Simulation summary

Compound & System & Method & Result \\
\hline
polar orthorhombic Hf$_{0.5}$Zr$_{0.5}$O$_{2}$ (No. 29) with 3.12% of the anions replaced by N and 1.56% of the O sites vacant to balance charge & epitaxial constraint: polar phase (111), biaxial strain 0%, orientation of lowest energy for this phase, 1 SQS, Hf$_{16}$Zr$_{16}$O$_{61}$N$_{2}$ & r²SCAN+rVV10 & effective coordination number (ECN) of Hf 6.7; mean bond distance of Hf to its bonded neighbours 2.135 Å; effective coordination number (ECN) of Zr 6.6; mean bond distance of Zr to its bonded neighbours 2.144 Å; effective coordination number (ECN) of O 3.4; mean bond distance of O to its bonded neighbours 2.139 Å \\
ZB Al$_{0.75}$Sc$_{0.25}$N containing 2.08% magnesium and 2.08% hafnium (cation basis) & 0 GPa, Al$_{34}$Sc$_{12}$HfMgN$_{48}$ quasirandom supercell, single configuration & r²SCAN+rVV10 & effective coordination number (ECN) of Hf 4.0; mean bond distance of Hf to its bonded neighbours 2.039 Å; effective coordination number (ECN) of N 3.8; mean bond distance of N to its bonded neighbours 1.940 Å \\